Simulation summary

rev-vdW-DF2 predicts that atomic H adsorbed on Ru/Si-terminated CsCl-type RuSi(110) precovered with 5.1 I per nm² (0.97 nm² cell) (remark: the layer rearranges into a higher form than its reference, and a lower one may exist) has a shortest H–Ru bond length between adsorbate and surface of 1.63 Å.